Computed values

Within r2SCAN, a Zn atom (with a share of the trapped electrons; neighbours O at 1.91, 1.99 and 1.99 Å; nearest metal In at 2.62 Å; 4.74 Å from the defect) at interstitial H (charge -1; as a hydroxyl; nearest metals Zn at 2.3 Å, Zn at 2.5 Å, Zn at 2.7 Å, In at 2.7 Å and In at 2.7 Å) in In-Zn-O in the amorphous phase (In:Zn at. ratio 1:3) (remark: such values missed their lab check; a learned potential made the glass; it may ionize in a larger cell; metals trap two of the electrons, and in HSE06 such forms are almost never as stable as charge +1; the sign means little, as η is near 1) is found to have a ⁶⁷Zn NQCC (C_Q) of 20.9 MHz and a η (EFG) of 0.88.
A Zn atom (neighbours O at 1.93, 1.93, 2.05 and 2.25 Å; nearest metal Ga at 3.03 Å; 3.75 Å from the defect) at interstitial H (charge +1; as a hydroxyl; nearest metals Ga at 2.5 Å, Ga at 2.6 Å, Ga at 2.7 Å, Zn at 2.9 Å and Ga at 2.9 Å) in Ga-Zn-O in the amorphous phase (Ga:Zn at. ratio 2:1) was studied in r2SCAN (remark: such values missed their lab check; a learned potential made the glass; includes a lasting rearrangement of the glass; the sign means little, as η is near 1), where its ⁶⁷Zn NQCC (C_Q) equals -29.2 MHz and its η (EFG) equals 0.99.